compound; theory; remark; shortest adatom–W bond length at the global-minimum site [Å]; adsorption height at the most stable site, measured from the clean surface's topmost atom [Å]; net atomic charge from Bader analysis at the most stable site [e]; absolute Hirshfeld spin moment of the adatom at its most stable site [μ_B]
single adatom of Ru on W(110) with one quarter of its top-layer sites taken by Mg; r2SCAN+rVV10; the added element's arrangement is assumed; 2.43; 1.07; -0.96; 0.00